Formula	Symmetry	Method	Result
orthorhombic yttrium copper arsenide Y4Cu5As8	Amm2	DFT-r2SCAN	Y-4d N(EF) per eV per Y atom 0.089; Cu-3d N(EF) per eV per Cu atom 0.063; As-4s N(EF) per eV per As atom 0.015; As-4p N(EF) per eV per As atom 0.17
ZrNbB3	Cmcm	DFT-r2SCAN	Zr-4d N(EF) per eV per Zr atom 0.21; Nb-4d N(EF) per eV per Nb atom 0.39; B-2p N(EF) per eV per B atom 0.047
tetragonal CuAu4 intermetallic	I4/mmm	DFT-r2SCAN	Cu-3d N(EF) per eV per Cu atom 0.10; Au-5d N(EF) per eV per Au atom 0.085
orthorhombic TiV2Cr2 intermetallic	Cmcm	DFT-r2SCAN	Ti-3d N(EF) per eV per Ti atom 0.63; V-3d N(EF) per eV per V atom 1.10; Cr-3d N(EF) per eV per Cr atom 0.69
rhombohedral ScRu2RhGa4 intermetallic	R-3m	DFT-r2SCAN	Sc-3d N(EF) per eV per Sc atom 0.27; Ru-4d N(EF) per eV per Ru atom 0.45; Rh-4d N(EF) per eV per Rh atom 0.27; Ga-4s N(EF) per eV per Ga atom 0.044; Ga-4p N(EF) per eV per Ga atom 0.11
orthorhombic Sc6Pt2Ga intermetallic	Immm	DFT-r2SCAN	Sc-3d N(EF) per eV per Sc atom 0.89; Pt-5d N(EF) per eV per Pt atom 0.10; Ga-4s N(EF) per eV per Ga atom 0.008; Ga-4p N(EF) per eV per Ga atom 0.16
Sr2CuAu3Al4	P-4m2	DFT-r2SCAN	Sr-4d N(EF) per eV per Sr atom 0.60; Cu-3d N(EF) per eV per Cu atom 0.11; Au-5d N(EF) per eV per Au atom 0.094; Al-3p N(EF) per eV per Al atom 0.58
La3YAl8	P3m1	DFT-r2SCAN	La-5d N(EF) per eV per La atom 0.91; La-4f N(EF) per eV per La atom 0.11; Y-4d N(EF) per eV per Y atom 1.05; Al-3p N(EF) per eV per Al atom 0.35